| formula | symmetry | functional | shear modulus [GPa] | Young's modulus (Y) [GPa] |
|---|---|---|---|---|
| CuSn2Sb3 | No. 9 | r2SCAN | 24 | 62 |
| Zn3(AsO4)2 | No. 14 | r²SCAN+rVV10 | 28 | 74 |
| Pd4GeAs3 | Pm | r2SCAN | 30 | 84 |
| Cd3BeTe4 | No. 215 | r2SCAN | 18 | 48 |
| Nb3Te4S2 | No. 12 | r²SCAN+D4 | 23 | 56 |
| Ti2Ir6B | No. 225 | r2SCAN | 168 | 426 |
| YFe2B6 | Immm | r2SCAN | 169 | 400 |
| VMnCoGa | P-43m | r2SCAN | 97 | 217 |
| Ti2TaSn | No. 63 | r2SCAN | 64 | 168 |
| NdMgHg | No. 189 | r2SCAN | 26 | 67 |
| ScGaO3 | No. 62 | r2SCAN | 94 | 245 |
| NbMoB3 | Cmcm | r2SCAN | 217 | 527 |